Simulation summary

We ran RPBE//rev-vdW-DF2 on MoCl4 on the (321) surface of molybdenum precovered with 7.2 CO species per nm² (periodic surface cell of 1.11 square nanometres) (remark: the same calculation in rev-vdW-DF2 missed its lab check on clean surfaces; the layer rearranges into a higher form than its reference, and a lower one may exist; an adsorbed state may be short-lived; it may split as it lands) and found that its change in adsorption energy from the clean surface (positive if weaker) is 2.69 eV.